an In dangling bond (backed by two As and two O) with added H near the interface of Al2O3 on In-terminated InAs(001), 1.0 Å into the InAs from interface 1, the upper cation-terminated (001) face of InAs against Al2O3 by HSE06 hybrid DFT (remark: one site in one model; a lower structure may be missing; not checked against measurements) => binding energy (positive if bound) relative to interstitial H 7.0 Å into the InAs (Fermi level at the CBM of InAs) -0.91 eV